SCAN run on Mo4AsP7 [P3m1] (remark: doubtful: it includes the strain energy of another functional's geometry) finished: MoAs2–MoP2 mixing energy (P-6m2 endmembers as reference) = 8.743 meV/atom